DFT results

crystal; system; theory; remark; equilibrium charge state at EF = E_VBM of monolayer WSe2 [e]; ground-state defect charge q with εF at the monolayer WSe2 conduction-band minimum [e]
V_O near the interface of amorphous Al2O3 deposited on monolayer WSe2; 3.8 Å into the amorphous Al2O3 from interface 2, at a site bonded to 3 Al; HSE06+D3(BJ); "one site in one model; shallow levels aren't counted; a nearby site is lower; a lower state of another sort isn't counted; a lower structure may be missing"; 2; 0.00